DFT results

Q: What does HSE06 ΔSCF on r2SCAN+rVV10 geometries give for an O atom (in C11H20O2; bonded to C, and to Si of the surface; accepting an H bond from O) of reacted 2,2,6,6-tetramethyl-3,5-heptanedione (enol) (turned into C12H23O2 (with CH3 from the slab, on Si)) on a-SiO2 with CH3 bonded to surface Si at 4.1 groups/nm² (surface concentration Γ = 0.34 nm⁻²) (remark: not checked against measurements; one small patch, and a learned potential made the glass; other products may be lower)?
A: The core-level O 1s binding-energy shift (relative to O bonded to C in gaseous Hthd) is 0.16 eV.

Q: What does optB88-vdW//rev-vdW-DF2 give for the decomposition step of surface-bound cyclic CH(CH3)CH2CH2CH2CH2 to cyclic C(CH3)CH2CH2CH2CH2 plus adsorbed H on Ir(111) (remark: not checked against measurements)?
A: The ΔE of reaction with adsorbates at infinite separation is 0.10 eV.

Task: estimate the DFT (r2SCAN) result for a free-standing 0.79 nm diameter [100] nanowire of Mo3Al (Pm-3n) (16 atoms per repeat, as Al4Mo12).
Answer: N_broken/N_bulk for bonds no longer than 3.32 Å in the ideal cut 35 % and undercoordinated atom fraction (as cut, before relaxation) 88 %

Q: What does DFT (r2SCAN) give for an O atom (bonded to 1 In, 1 Ga and 2 Zn; 3.41 Å from the defect) at an O vacancy (charge 0; the missing O was bonded to 1 Ga and 2 Zn; nearest metals Ga at 1.5 Å, Zn at 1.7 Å, Zn at 2.8 Å, In at 3.1 Å and Ga at 3.6 Å) in InGaZnO4 (amorphous, low density, 4.75 g/cm³) (remark: not checked against measurements; a learned potential made the glass; with the core hole its sign may differ)?
A: The initial-state O 1s core-level binding energy shift relative to the O average in the defect-free film is 0.26 eV and the initial-state oxygen 1s core-electron binding energy minus that of the same atom without the defect is 0.05 eV.

Q: What does harmonic transition-state theory on rev-vdW-DF2 give for dissociation of adsorbed AlHBr2 into AlHBr* and Br* on Al-terminated Al3Ta(110) (remark: this method missed its lab check on barriers)?
A: The log10 of the forward rate constant in s⁻¹ at 200 °C is 5.7, the log10 of the forward rate constant in s⁻¹ at 300 °C is 6.9, the log10 of the forward rate constant in s⁻¹ at 400 °C is 7.7, the base-10 logarithm of the per-site reverse rate constant in s⁻¹ at 300 °C and unit coverages is 11.2 and the log10 of the reactive sticking probability at 300 °C is 0.0.

Q: What does transition-state theory on HSE06-D3(BJ)//r2SCAN+rVV10 give for the reaction HfCl4 → HfCl3* + Cl* at a full inhibitor layer of iodoethane (bound by EtI → C2H5* + I*; 1.7 per nm²), less one molecule per cell, on amorphous HfO2 with 6.7 OH per nm² (1.19 nm² cell, gas at 10 Pa) (remark: not checked against measurements; one patch of a glass that a learned potential made; the product can fall back, so it assumes a further step that takes 1 s; with estimated vibrations)?
A: The log10 of the net rate per site in s⁻¹ at 150 °C, ignoring competing reactions is -14.6, the log10 of the net rate per site in s⁻¹ at 250 °C, ignoring competing reactions is -11.6 and the log10 of the net rate per site in s⁻¹ at 350 °C, ignoring competing reactions is -9.6.

Task: estimate the r2SCAN+rVV10 result for a single Au adatom on Co(0001) (remark: this method missed its lab check on metal adatoms).
Answer: E_b of the adatom relative to the free atom (negative = bound) -3.606 eV

Task: estimate the B2GP-PLYP-D3(BJ)//ωB97X-D3(BJ) result for the gas-phase bond fission of WF6 yielding WF5 + F (remark: not checked against measurements).
Answer: bond cleavage energy at 0 K 5.06 eV